According to HSE06 on r2SCAN geometries, H interstitial at the interstitial-type Frank partial dislocation in C in Fd-3m (Burgers vector 1/3⟨111⟩, line along ⟨110⟩, fault plane (111), core structure: 5/7 ring, with every atom fourfold, one defect per 10.1 Å of line) (remark: not checked against measurements) has an equilibrium charge state q at the dislocation core for E$_F$ = E$_{VBM}$ + E$_g$/2 of 0.00 e, a thermodynamically stable defect charge state in bulk, midgap Fermi level of 0.00 e, a +1/0 charge-state transition energy at the dislocation core, referenced to the bulk valence band edge of 0.63 eV, a 0/-1 charge-state transition energy at the dislocation core, referenced to the bulk valence band edge of 3.06 eV, a (+1/0) transition level above the bulk valence band maximum for the defect in bulk material of 1.55 eV and a (0/-1) transition level above the bulk valence band maximum for the defect in bulk material of 3.97 eV.

According to RPBE//r2SCAN+rVV10, the ligand transfer F* + AlCl(CH3)2 → Cl* + AlF(CH3)2, which hands Cl to the added Zn atom (originally bonded to 5 F) on ZnF$_2$(110) slab with one more ZnF$_2$ unit (cell area 1.65 nm²) (remark: r2SCAN+rVV10 missed its lab check on barriers; a higher saddle may lie on the way; the product has a lower form) has an effective barrier including desorption, defined as the largest rise from any state to a later state of 0.84 eV.

According to rev-vdW-DF2, SiH$_3$N(CH$_3$)$_2$* splitting into N(CH$_3$)$_2$* and SiH$_3$* on the (112) facet of tetragonal WSi$_2$, Si-terminated, with 12.9 O per nm² preadsorbed (A = 1.24 nm²) (remark: this method missed its lab check on clean surfaces' barriers; the surface itself rearranges; may include a further rebuilding of the surface; it binds differently on the clean surface) has a ΔΔE_TS (covered − clean, each vs. gas phase) of 1.02 eV.

According to BEEF-vdW on rev-vdW-DF2 geometries, an ordered monolayer of the amine C12H27N (R-NH2 → RNH2*, R = dodecyl) on clean silver (111) surface (remark: this kind of calculation missed its lab check; at one density or more, not every molecule is bonded to the surface) has a packing density with the lowest energy per molecule among 3.97, 4.63 and 5.56 of 5.56 molecules/nm².

At the BEEF-vdW + harmonic transition-state theory on rescaled rev-vdW-DF2 geometries and vibrations level, inward diffusive transport of B at the mixed Si–Ti termination of Ti$_5$Si$_3$(0001) (B coverage 2.1 atoms/nm², from the most stable surface site to the most stable subsurface site up to 2.15 Å deep) (remark: not checked against measurements) shows a log10 of the rate coefficient in 1/s at 200 °C of 9.9, a log10 of the rate coefficient in 1/s at 300 °C of 10.4 and a log10 of the rate coefficient in 1/s at 400 °C of 10.8.

At the PBEsol at r2SCAN's lattice level, interstitial H next to interstitial H in zinc-blende ZnSe in F-43m (charge 0, D2d symmetry, local vibrational mode: the 2nd highest of 3, mainly a rattling of the whole H2 molecule, 2-fold degenerate) shows a harmonic vibrational frequency (64-site supercell, single k-point) of 643 1/cm.

At the HSE06-D3(BJ)//r2SCAN+rVV10 level, the etch step (*Ge)SiH3 + HCl(g) → *GeH + SiH3Cl(g) (HCl breaking the last Si-Ge back bond) on H-terminated Ge(111) (one H per surface Ge atom) (in-plane cell area of 1.25 nm²) (remark: its k-points omit Γ, so the gap may be too wide) shows a bottom of the slab's unoccupied states relative to vacuum at the end of the step, with any evolved gas removed of -3.05 eV.

At the r2SCAN+rVV10 on rev-vdW-DF2 geometries level, an ordered monolayer of the sulfonic acid C12H26O3S (R-SO3H → RSO3* + H*, R = dodecyl, H* on a surface anion) on pristine MgO(100) (packing density 3.79 molecules/nm², 1 per supercell) (remark: not checked against measurements) shows a ΔE$_{rxn}$ per molecule (vs uncoated surface + gas, negative if favourable) of -2.93 eV.

According to RPBE//rev-vdW-DF2, the reaction AlI3* → AlI2* + I* on Al-terminated Al3Ti(110) precovered with 10.0 Cl per nm² (1.4 nm² cell) (remark: the surface itself rearranges; the layer has a lower arrangement that the search missed; may include a further rebuilding of the surface; the reactant is unbound in this method, so this means little) has a barrier height from the adsorbed reactant to the transition state of 1.40 eV.

At the HSE06 level, the W$_\text{Hf}$-V$_\text{O}$ associate in monoclinic HfO$_2$ in P2$_1$/c (charge -2, spin 1, on the O site with 3 Hf at a mean 2.08 Å, about C1 symmetry, nucleus: Hf with 7 O at 2.05 to 2.26 Å, 3.73 Å from the atom with the most spin) (remark: hardly checked against measurements for such a metal; the ground state is unsure; the isotropic part lacks core polarization) shows a hafnium-177 hyperfine interaction tensor eigenvalue closest to zero of 5.05 MHz, a ¹⁷⁷Hf principal hyperfine coupling constant (middle by magnitude) of 5.28 MHz and a largest-magnitude principal value of the ¹⁷⁷Hf hyperfine tensor of 6.00 MHz.

At the r²SCAN level, the full screw dislocation in GaP in F-43m (Burgers vector b = 1/2⟨110⟩, ξ = ⟨110⟩, lowest-energy core configuration among those tried, dipole supercell, d$_{core}$–core = 19 Å) (remark: the same calculation in HSE06 missed its lab check) shows a topmost filled level measured from the top of the bulk valence band, at a bulk gap of 1.85 eV of 0.13 eV.

At the HSE06 level, Au on Ga's site in wurtzite GaN in P63mc (charge -1, spin 1/2, about C3v symmetry, nucleus: Au with 4 N at 2.15 to 2.22 Å, part of the defect and with the most spin) shows an integrated spin magnetization in the atom's Voronoi volume of 0.417 electrons, a s-projected spin magnetization within the atom's PAW sphere of -0.009 electrons, a net p-electron spin within the atom's projector augmented-wave sphere of 0.041 electrons and a d-orbital spin population in the atom's PAW sphere of 0.359 electrons.

According to HSE06 on r2SCAN geometries, Zn-site-doped ZnO (P63mc, [Mn]/([Mn]+[Zn]) = 6.25%, N_Mn = 2.6×10²¹ cm⁻³) (neutral dopants in a periodic supercell, undoped r2SCAN lattice parameters, without SOC) (remark: not checked against measurements; the valence band edge is ill-defined) has a mean position of the majority-spin Mn d level within the valence band, referenced to E$_v$ of -0.27 eV, a bottom of the majority-spin Mn d level in the valence band (above the valence band edge) of -0.35 eV, a top of the majority-spin Mn d level in the valence band above the valence band edge of -0.17 eV, an occupation of the majority-spin Mn d level in the valence band of 100 % and a share on Mn of the majority-spin Mn d level in the valence band of 47 %.

At the HSE06 level, a W$_\text{Mg}$ center in MgZnO$_2$ in Pmc2$_1$ (alloy with an ordered atomic arrangement) (remark: spin-orbit coupling matters here, and is left out; less sure for a partly filled d or f shell; the host's gap may be too narrow) shows a (+4/+3) transition level above the valence band of 1.36 eV, a (+4/+3) transition level below the conduction band of 2.50 eV, a (+3/+2) triple donor level above the valence band of 1.91 eV, a (+3/+2) triple donor level below the conduction band of 1.96 eV, a (+2/+1) double donor level above the valence band of 3.59 eV and a (+2/+1) double donor level below the conduction band of 0.27 eV.

At the RPBE//r2SCAN+rVV10 level, the etch step *TaOCl + *Cl → TaOCl2(g) (the Ta is an adatom, and takes Cl from the terrace) on (110) surface of tantalum carrying 0.8 Cl per nm² on the terrace (cell area 1.23 nm²) (remark: not checked against measurements; a higher saddle may lie on the way; the open-shell product is less sure) shows an effective barrier including desorption, defined as the largest rise from any state to a later state of 3.69 eV.

According to r2SCAN+rVV10, SiH2(NEt2)2 adsorbed on fluorinated rutile SnO2(110), with 4.7 terminal F and 4.7 bridging F per nm² (adsorbed as the whole molecule, 0.58 per square nanometre) (remark: the gap nearly closes, so it's sensitive to the cell and method; at best metastable, as a reacted form is lower in r2SCAN+rVV10) has a q$_{ads}$ (Bader, net) of 0.96 e, an E$_{vac}$(after adsorption) − E$_{vac}$(before adsorption) of -2.73 eV and an absolute Hirshfeld spin moment of the adsorbate of 0.96 μB.